{"compound": "Mg4SiGe", "space_group": "R-3m", "method": "PBEsol", "mean atomic volume [Å3/atom]": 21}